First-principles data

| crystal | system | functional | remark | result |
|---|---|---|---|---|
| amorphous indium gallium oxide (3:1 In:Ga) with one O replaced by F | at an O site originally bonded to Ga at 1.85 Å, In at 2.17 Å, In at 2.31 Å, In at 2.32 Å, Fermi level at the conduction band minimum, against ½F2 and ½O2 | HSE06 (relaxed in HSE06) | a learned potential made the glass; not checked against measurements; one site in one model | defect formation energy, q = +1 -0.61 eV |
| ZnO (P63mc) with Zr on 1.39% of the Zn sites (5.9×10²⁰ cm⁻³) | periodic array of neutral dopants, at the undoped r2SCAN lattice, no spin-orbit coupling | TASK on r2SCAN geometries | not checked against measurements | E_F − E_C (rigid-band approximation, undoped host at the same electron concentration) 1.139 eV; density of states at the Fermi energy for a rigid-band model of the pristine host with equal electron density 2e+21 per eV per cm³ |
| B substituting for Si at the tetragonal MoSi2(110)/Ti-terminated TiN(111) coincidence interface | one solute atom per 0.71 nm², matched at 4:9 surface cells, rotated by 0.1°, TiN strained by 0.9% and 0.6% | PBEsol | the same calculation in r2SCAN missed its lab check; an idealized interface, with no sites tried inside the TiN; the conductor would break within itself first | free-surface minus interface segregation energy per solute atom (Rice-Wang, negative = embrittling), with the solute on the MoSi2 fracture surface 0.76 eV |
| amorphous oxide with a metal composition of In:Ga:Zn = 2:1:1 | O atom (bonded to 2 In and 1 Ga at 1.85 to 2.07 Å), defect-free, quenched sample 1 | r2SCAN with semicore states | such values missed their lab check; a learned potential made the glass | ¹⁷O quadrupolar coupling constant C_Q 4.72 MHz |